Simulation summary

DFT-r2SCAN predicts that the (110) surface of TiAl3 (I4/mmm) (D022 structure, 16.2 Å slab, relaxed in the 1×1 cell, cut between atomic planes 1.35 Å apart, with Al outermost on one side and Ti and Al on the other, on the side cut with Ti and Al outermost, for the Al atom 0.15 Å below the outermost atom) (remark: may depend on the slab's thickness; r2SCAN probably overstates the clean faces' magnetism) has an outward relaxation relative to the bulk-terminated position of 0.96 angstrom, a magnitude of the lateral shift from the unrelaxed bulk position of 1.40 angstrom, a net Bader charge of -1.04 e and a closest Al–Al separation of 2.511 angstrom.

DFT-r2SCAN predicts that interstitial O in amorphous InGaZnO4 (cooled at 270 K/ps) (at a site where it rests at charge 0 as a peroxide ion, with O bonded to Zn at 1.91 Å, Ga at 2.05 Å, and O bonded to Ga at 1.98 Å, Zn at 1.99 Å) (remark: a learned potential made the glass; not checked against measurements, and a related check on crystals missed; a single hole may be bound too weakly; one site in one model) has a (0/−) charge transition level below the CBM of 1.04 eV, a (−/2−) charge transition level below the CBM of 0.71 eV, a (0/−) charge transition level above the VBM of 0.28 eV and a (−/2−) charge transition level above the VBM of 0.61 eV.

r2SCAN+rVV10 gives a surface Cu atom (bonded to 9 Cu, and to O of the adsorbate; 0.1 Å above the adsorbate-free surface's top heavy atom) beside intact adsorbed MeSO3H on clean Cu(111) (surface coverage 1.14 nm⁻²) a shortest Cu-Cu bond distance of 2.54 angstrom, a longest Cu–Cu bond length of 2.56 angstrom and a bond length between surface Cu and adsorbate O of 2.14 angstrom.

RPBE + transition-state theory with r2SCAN vibrations predicts that Ni2Si (Pnma) (Ni-rich by 0.2 at.%) (remark: the same calculation in r2SCAN missed its lab check on diffusion in compounds; a lower path may exist) has an Arrhenius activation energy of the b-axis net-transport diffusion coefficient (not the tracer one) of Ni at 300 °C of 1.76 eV, a lg D of Ni parallel to b at 100 °C, mass-transport diffusivity rather than tracer diffusivity, D in cm² s⁻¹ of -24.9, a lg D of Ni parallel to b at 300 °C, mass-transport diffusivity rather than tracer diffusivity, D in cm² s⁻¹ of -17.9 and a lg D of Ni parallel to b at 400 °C, mass-transport diffusivity rather than tracer diffusivity, D in cm² s⁻¹ of -15.6.

rev-vdW-DF2 gives F adlayer on the mixed Si/Ti-terminated Ti5Si3(0001) surface (lateral cell area: 1.44 nm²) a Φ(θ = 4.2 nm⁻²) of 5.31 eV, a mean Bader charge per adsorbate at 4.2 per nm² of -0.70 e, a Φ(θ = 6.3 nm⁻²) of 6.15 eV, a mean Bader charge per adsorbate at 6.3 per nm² of -0.66 e and a Φ(θ = 8.3 nm⁻²) of 6.86 eV.

r2SCAN-D4//ωB97X-D3(BJ) predicts that cleavage of the PdF2–F bond in gas-phase PdF3 (remark: not checked against measurements; a ground state's spin is unsure) has a bond dissociation energy D_0 of 2.38 eV.

DFT-r2SCAN predicts that an O atom (bonded to 1 In, 1 Ga and 2 Zn; 2.73 Å from the defect) at an O vacancy holding one H (charge -1; as H on metal; the missing O was bonded to 1 In, 2 Ga and 1 Zn; nearest metals Ga at 1.8 Å, In at 2.0 Å, In at 2.2 Å, Zn at 2.5 Å and In at 3.2 Å) in a-InGaZnO (In:Ga:Zn = 1:2:1) (remark: not checked against measurements; a learned potential made the glass; the structure isn't a minimum in HSE06; metals trap two of the electrons, and in HSE06 such forms are almost never as stable as charge +1; without the cell's charged background, about 0.2 eV higher per unit of positive charge; with the core hole its sign may differ) has an O 1s BE shift (initial state only) vs. mean O BE of the defect-free film of -0.23 eV and an initial-state ΔBE(O 1s) vs. the same atom without the defect of -0.33 eV.

scalar-relativistic LDA gives a free pair of neutral silver and iridium atoms (lowest state found, E(AB) − E(A) − E(B)) (remark: not checked against measurements) an interatomic potential at 0.9 Å of 428.8 eV and an interatomic potential at 1 Å of 262.7 eV.

HSE06 on r2SCAN geometries gives an O atom (bonded to 2 In and 1 Ga; 2.94 Å from the defect) at interstitial H (charge -1; as H on metal; nearest metals Ga at 1.6 Å, Ga at 2.5 Å, Ga at 2.5 Å, In at 2.9 Å and Ga at 3.2 Å) in a-InGaO (In:Ga = 1:1) (remark: such values missed their lab check; a learned potential made the glass; usually not the lowest form at this charge) a ¹⁷O C_Q of 5.18 MHz.

optB88-vdW//rev-vdW-DF2 predicts that the step in which adsorbed (CH3)3CN and adsorbed O react to give adsorbed CH3C(CH2)(CH3)N and adsorbed OH on W(110) (remark: not checked against measurements) has a surface reaction energy ΔE, each adsorbate in its own cell of 1.09 eV.

DFT-HSE06 gives w-Al0.75Sc0.25N with Be at 6.25% of the metal sites and charge-balancing vacancies at 2.08% of the N sites (0 GPa, Al33Sc12Be3N47 quasirandom supercell, single configuration) (remark: not checked against measurements) a lattice constant a of 3.217 angstrom and a c lattice parameter of 4.998 angstrom.

scalar-relativistic LDA predicts that a free pair of neutral rubidium and iridium atoms (lowest state found, E(AB) − E(A) − E(B)) (remark: not checked against measurements) has an interatomic potential at 0.8 Å of 601.9 eV, an interatomic potential at 0.9 Å of 366.3 eV and an interatomic potential at 1 Å of 224.3 eV.

DFT-r2SCAN gives InNbS2 (P-6m2) (at the r2SCAN equilibrium geometry) an areal ballistic conductance for transport normal to the (0001) plane of 0.210 ×10¹⁵ S/m², an areal ballistic conductance for transport normal to the (10-10) plane of 0.310 ×10¹⁵ S/m², an areal ballistic conductance for transport normal to the (11-20) plane of 0.304 ×10¹⁵ S/m² and an areal ballistic conductance for transport normal to the (10-11) plane of 0.312 ×10¹⁵ S/m².

r2SCAN on HSE06 geometries gives interstitial Zr in diamond cubic Si (Fd-3m) (charge +2, spin 1, about C3v symmetry, nucleus: Zr with 10 Si at 2.52 to 2.85 Å, part of the defect and with the most spin) (remark: hardly checked against measurements for such a metal; much of the isotropic part may be the PAW potential's error; the isotropic part is numerically unsure by about 3 MHz; the orbital term is left out, and may be large; the isotropic part lacks core polarization; in a test radical the isotropic part was over 25% off the all-electron value) a ⁹¹Zr Fermi contact term A_iso of 5.22 MHz.

transition-state theory on RPBE//r2SCAN+rVV10 gives the ligand transfer F* + Zn(CH3)2 → CH3* + ZnF(CH3), which hands CH3 to a top Zn atom (originally bonded to 4 F and 1 O) on fluorinated wurtzite ZnO(10-10) with 11.9 F/nm² (A = 1.34 nm² per surface cell) (remark: r2SCAN+rVV10 missed its lab check on barriers; other bonds change too; the products lie above the transition state; the surface is metastable, as it has a lower form) a log10 of the reaction rate per free site (s⁻¹) from the gas at 1 Torr and 150 °C of -10.0, a log10 of the reaction rate per free site (s⁻¹) from the gas at 1 Torr and 250 °C of -7.8 and a log10 of the reaction rate per free site (s⁻¹) from the gas at 1 Torr and 350 °C of -6.3.

r2SCAN with a full core hole predicts that an O atom (neighbours In at 2.08 Å (which has 5 O), In at 2.09 Å (6 O), In at 2.21 Å (5 O); 3.61 Å from the defect) at an O vacancy (charge 0; the missing O was bonded to 3 In; nearest metals In at 1.9 Å, In at 2.4 Å, In at 3.1 Å, In at 3.7 Å and In at 3.8 Å) in amorphous In2O3 (remark: such values missed their lab check; a learned potential made the glass; the structure isn't a minimum in HSE06; it may ionize in a larger cell; includes a lasting rearrangement of the glass) has a ΔE_onset (O K-edge XAS, relative to the same atom without the defect) of 0.11 eV and a change in oxygen K-edge X-ray absorption centroid energy from that of the same atom without the defect of 0.15 eV.